When the second saddle point along the reaction path for In–N bond rupture by H$_3$PO$_4$ in water-solvated In(OH)F(H$_2$O)-NHIn(OH)$_2$(H$_2$O) (cluster model for InN) (3 further explicit waters, etchant at 1 mol/L, a path on which the metal first binds the new group; at this point: In-N breaks and H transfer) is calculated with ωB97M-V/SMD//B3LYP-D4, the In-N Wiberg bond order (bond to the leaving group) is 0.11, the intrinsic atomic orbital charge on the central In is 1.62 e and the intrinsic atomic orbital charge on the leaving N is -1.02 e.